Simulation summary

Compound; System; Functional; Remark; Result
AlN(10-10) fully terminated with OH on the top Al atoms and H on the top N atoms, one per atom; recoil ejection of NH from the surface, individual trajectory after a 10.84 eV surface-normal kick toward the vacuum on NH as a whole, linked to the slab by 3 N–Al bonds, its N located 2.25 Å below the uppermost atom, 0.93 nm² cell at 0 K; r²SCAN molecular dynamics; -; "normal component of the NH kinetic energy after 95.75 fs 0.15 eV; normal component of the NH kinetic energy after 124.25 fs 0.38 eV; normal component of the NH kinetic energy after 145.25 fs 0.43 eV"
a free-standing (101) film of 6 cation layers cut from anatase (I41/amd) TiO2; 2×1 cell, bare, doped with 1 Ce for Ti per 39 Å² cell, dopants in the second cation layer; one-shot HSE06 on r²SCAN+rVV10 orbitals and geometries; the same calculation in r2SCAN+rVV10 missed its lab check; E(Ce at site) − E(Ce at mid-film), negative if favorable -0.083 eV per Ce
bare (010) face of beta-Ga2O3; "Cl atom (in Cl4Ta; bonded to Ta) of reacted TaCl5 (split into Cl4Ta (on Ga and O) and Cl (on Ga)), 0.73 nm⁻² coverage"; r²SCAN ΔSCF on r²SCAN+rVV10 geometries; "its lab check passed, but had no case like this; the surface is metastable, as it has a lower form; other products may be lower"; Cl 2p3/2 binding energy (referenced to the vacuum level of the adsorbate-free surface, calibrated to one measured line) 204.43 eV
gaseous HfCl3(OCH2CF3); name: trichloro(2,2,2-trifluoroethoxo)hafnium; binary-encounter-Bethe (BEB) theory on Hartree-Fock orbitals with an ωB97M-V threshold; not checked against measurements; "total electron impact ionisation cross-section at 12 eV 0.0637 Å²; total electron impact ionisation cross-section at 15 eV 1.34 Å²"